| compound | method | remark | work of separation [J/m^2] |
|---|---|---|---|
| film of MoSi2-type TaNi2(001) on rock-salt MgO(100) | r2SCAN+rVV10 | this method failed a lab check: work of separation | 0.91 |